Simulation summary

r²SCAN on HSE06 geometries gives a nearest-neighbor La_Al–Vac_O pair in α-Al2O3 (charge +1, spin 1/2, about C1 symmetry, nucleus: O with 4 Al at 1.87 to 1.98 Å, 3.3 Å from the atom with the most spin) (remark: in a test radical the isotropic part was over 25% off the all-electron value) an isotropic hyperfine parameter a for ¹⁷O of -42.3 MHz and an electron–nuclear dipolar coupling constant T for ¹⁷O (A∥ = A_iso + 2T) of -6.75 MHz.
DD-PBE0 on HSE06 geometries predicts that a Sc_Hf center in HfZrO4 (Pc) (polar orthorhombic phase, Hf and Zr in alternate (001) planes, charge +1, spin 1, about C1 symmetry, nucleus: O with 2 Zr at 2.03 to 2.26 Å and 1 Hf at 2.12 Å, 2.57 Å from the atom with the most spin) (remark: a lower, rearranged state exists) has an isotropic hyperfine parameter a for ¹⁷O of -6.74 MHz, an electron–nuclear dipolar coupling constant T for ¹⁷O (A∥ = A_iso + 2T) of -8.72 MHz, a ¹⁷O quadrupole coupling constant of 2.08 MHz and a site spin magnetisation (Voronoi-cell integration) of 0.102 electrons.
r²SCAN on HSE06 geometries gives a nearest-neighbor Cl_O–F_i pair in baddeleyite (ZrO2) (charge +1, spin 1/2, on the O site with 3 Zr at a mean 2.09 Å, about C1 symmetry, nucleus: O with 4 Zr at 2.17 to 2.26 Å, 2.66 Å from the atom with the most spin) (remark: this charge is never the stable one; in a test radical the isotropic part was over 25% off the all-electron value) an isotropic hyperfine parameter a for ¹⁷O of -9.34 MHz and an electron–nuclear dipolar coupling constant T for ¹⁷O (A∥ = A_iso + 2T) of -4.69 MHz.
PBEsol on HSE06 geometries predicts that a nearest-neighbor Mg_Hf–Ta_Hf pair in monoclinic HfO2 (P21/c) (charge -2, spin 1/2, about C1 symmetry, nucleus: O with 1 Ta at 1.98 Å, 1 Hf at 2.00 Å and 1 Mg at 2.04 Å, 1.98 Å from the atom with the most spin) has an isotropic hyperfine parameter a for ¹⁷O of 1.97 MHz, an electron–nuclear dipolar coupling constant T for ¹⁷O (A∥ = A_iso + 2T) of -1.43 MHz, a ¹⁷O quadrupole coupling constant of 1.25 MHz and a site spin magnetisation (Voronoi-cell integration) of 0.013 electrons.
PBEsol on HSE06 geometries predicts that a nearest-neighbor Ca_Ga–Vac_O pair in beta-Ga2O3 (charge +2, spin 1/2, on the Ga site with 4 O at a mean 1.84 Å and the O site with 3 Ga at a mean 1.91 Å, about C1 symmetry, nucleus: O with 3 Ga at 1.86 to 1.90 Å, 2.89 Å from the atom with the most spin) has an isotropic hyperfine parameter a for ¹⁷O of -1.30 MHz, an electron–nuclear dipolar coupling constant T for ¹⁷O (A∥ = A_iso + 2T) of -7.09 MHz, a ¹⁷O quadrupole coupling constant of 5.68 MHz and a site spin magnetisation (Voronoi-cell integration) of 0.042 electrons.
DD-PBE0 on HSE06 geometries gives C on O's site next to interstitial Li in α-quartz SiO2 (P3221) (charge 0, spin 1/2, about C1 symmetry, nucleus: O with 2 Si at 1.61 to 1.62 Å, 2.81 Å from the atom with the most spin) an isotropic hyperfine parameter a for ¹⁷O of -10.3 MHz, an electron–nuclear dipolar coupling constant T for ¹⁷O (A∥ = A_iso + 2T) of -3.43 MHz, a ¹⁷O quadrupole coupling constant of -5.33 MHz and a site spin magnetisation (Voronoi-cell integration) of 0.020 electrons.
hybrid DFT (HSE06) predicts that a nearest-neighbor N_O–Si_Y pair in C-type Y2O3 (charge +3, spin 1/2, on the Y site with 6 O at a mean 2.28 Å, about C1 symmetry, nucleus: O with 4 Y at 2.22 to 2.35 Å, 3.12 Å from the atom with the most spin) has an isotropic hyperfine parameter a for ¹⁷O of -1.60 MHz, an electron–nuclear dipolar coupling constant T for ¹⁷O (A∥ = A_iso + 2T) of -1.30 MHz, a ¹⁷O quadrupole coupling constant of 0.64 MHz, a η_Q of 0.66, a site spin magnetisation (Voronoi-cell integration) of 0.006 electrons and a l = 1 component of the spin population in the atom's PAW sphere of 0.005 electrons.
r²SCAN on HSE06 geometries predicts that a Pd_Ti center in rutile TiO2 (charge -1, spin 1/2, about D2h symmetry, nucleus: O with 2 Ti at 1.86 to 1.87 Å and 1 Pd at 2.11 Å, 2.11 Å from the atom with the most spin, mean of 2 alike) (remark: in a test radical the isotropic part was over 25% off the all-electron value) has an isotropic hyperfine parameter a for ¹⁷O of -86.3 MHz and an electron–nuclear dipolar coupling constant T for ¹⁷O (A∥ = A_iso + 2T) of -9.72 MHz.
hybrid DFT (HSE06) gives Al on In's site next to N on O's site in bixbyite In2O3 (Ia-3) (charge 0, spin 1/2, on the In site with 6 O at a mean 2.18 Å, about C1 symmetry, nucleus: O with 4 In at 2.16 to 2.21 Å, 2.86 Å from the atom with the most spin) an isotropic hyperfine parameter a for ¹⁷O of -9.87 MHz, an electron–nuclear dipolar coupling constant T for ¹⁷O (A∥ = A_iso + 2T) of -5.77 MHz, a ¹⁷O quadrupole coupling constant of 1.04 MHz, a η_Q of 0.20, a site spin magnetisation (Voronoi-cell integration) of 0.032 electrons and a s-projected spin magnetization within the atom's PAW sphere of 0.001 electrons.
r²SCAN on HSE06 geometries predicts that a nearest-neighbor F_O–Ti_Hf pair in HfSiO4 (I41/amd) (charge -1, spin 1, about Cs symmetry, nucleus: O with 1 Si at 1.60 Å, 1 Hf at 2.17 Å and 1 Ti at 2.19 Å, 2.19 Å from the atom with the most spin, mean of 2 alike) (remark: in a test radical the isotropic part was over 25% off the all-electron value) has an isotropic hyperfine parameter a for ¹⁷O of 1.99 MHz and an electron–nuclear dipolar coupling constant T for ¹⁷O (A∥ = A_iso + 2T) of 0.39 MHz.
hybrid DFT (HSE06) gives a nearest-neighbor Hf_La–O_i pair in A-type La2O3 (charge +2, spin 1/2, about C1 symmetry, nucleus: O with 1 Hf at 2.05 Å and 3 La at 2.43 to 3.03 Å, 2.43 Å from the atom with the most spin) an isotropic hyperfine parameter a for ¹⁷O of -43.5 MHz, an electron–nuclear dipolar coupling constant T for ¹⁷O (A∥ = A_iso + 2T) of -41.2 MHz, a ¹⁷O quadrupole coupling constant of -4.66 MHz, a η_Q of 0.31, a site spin magnetisation (Voronoi-cell integration) of 0.256 electrons and a s-projected spin magnetization within the atom's PAW sphere of 0.007 electrons.